compound  space group  theory  calculated maximum bandgap in the neighbourhood of the Fermi energy [eV]  calculated energy of the lowest unoccupied state relative to the highest occupied state [eV]
Ge15Si  P1, No. 1  HSE06  0.733  0.733